DFT results

When a Sc-for-Hf substitution neighboring a C-for-O substitution (ScHf–CO) in m-hafnium oxide (charge +1, spin 1, on the O site with 3 Hf at a mean 2.08 Å, about C1 symmetry, nucleus: O with 3 Hf at 2.05 to 2.12 Å, 2.74 Å from the atom with the most spin) is calculated with PBEsol on HSE06 geometries (remark: the ground state is unsure), the Fermi contact hyperfine coupling a_iso of ¹⁷O is -6.18 MHz, the electron–nuclear dipolar coupling constant T for ¹⁷O (A∥ = A_iso + 2T) is -4.08 MHz and the site spin magnetisation (Voronoi-cell integration) is 0.056 electrons.